Computed values

- ScHf<sub>4</sub>N<sub>4</sub> (I4/m, #87): r²SCAN theoretical band gap E<sub>g</sub> 0.00 eV
- Y2VO4(PO4) (I-4m2): HSE theoretical band gap E<sub>g</sub> 4.67 eV
- Li<sub>3</sub>Y<sub>4</sub>MgSn<sub>4</sub>Bi<sub>4</sub> (P-42m, #111): r2SCAN+rVV10 theoretical band gap E<sub>g</sub> 0.00 eV
- HfGe2O6 (P42/mnm): G0W0 with spin-orbit coupling theoretical band gap E<sub>g</sub> 5.03 eV
- LiTaWO6 (R3): r²SCAN theoretical band gap E<sub>g</sub> 3.45 eV
- AgGaGeSe<sub>4</sub> (I-4, #82): TASK theoretical band gap E<sub>g</sub> 2.29 eV [observed: AgGaGeSe4 (tetragonal): band gap 2.27 eV]
- SrGe<sub>5</sub>(P<sub>2</sub>Se<sub>6</sub>)<sub>3</sub> (Pc, #7): r2SCAN+rVV10 theoretical band gap E<sub>g</sub> 1.61 eV
- Pb6ZrO8 (I4/mmm): r²SCAN theoretical band gap E<sub>g</sub> 2.05 eV